Calculated properties

low-cristobalite SiO₂(101) (single-silanol coverage: 4.9 nm⁻²), band of the O-H stretch of weakly hydrogen-bonded OH bonded to Hf and Si (one mode per cell) at the reacting site after the step O-HfCl3* + iPrOH → O-HfCl2(OiPr)* + HCl (earlier: HfCl4 binds at O-H and loses Cl as HCl), supercell cross-section 1.6 nm² | rev-vdW-DF2 (remark: such values missed their lab check in r2SCAN+rVV10; the product may have lower forms) | harmonic wavenumber 3441 cm-1